{"formula": "Pca2_1 HfO2 (101) slab in vacuum (8 cation layers)", "case": "[001] polar axis, 1×2 in-plane cell, 3 OH⁻ per 73 Å² cell bound to the positive side, each balanced by one H⁺ bound to the negative side", "xc": "r2SCAN+rVV10", "remark": "not checked against measurements", "average bond length in cation layer 7 from the positive polar surface [Å]": 2.123, "average bond length in cation layer 8 from the positive polar surface [Å]": 2.046}